We ran HSE06 on an O vacancy near the SiO2/4H-SiC(1-100) interface (at a depth of 4.4 Å in amorphous SiO2 from interface 1, 2-fold coordinated by Si) (remark: one site in one model; a metastable level; this method missed its lab check) and found that its Et − Ev (+2/+1), 4H-SiC is 1.19 eV, its +2/+1 ionization level below the CBM of 4H-SiC is 1.94 eV, its thermodynamic charge-state transition energy (+2/+1) measured from the valence band top of amorphous SiO2 is 3.46 eV, its E_CBM(a-SiO2) − ε(+2/+1) is 4.01 eV, its Et − Ev (+1/0), 4H-SiC is 0.03 eV and its +1/0 ionization level below the CBM of 4H-SiC is 3.10 eV.